According to r2SCAN, Li segregated at the Σ5 (310)[001] symmetric tilt grain boundary in bcc Mo (site of lowest segregation energy, one solute atom per 0.78 nm²) has a minimum Li-Mo distance from the solute of 2.53 Å, a Bader charge on the Li solute atom of 0.82 e and a site volume of the Li solute from Voronoi tessellation of 16.3 Å^3.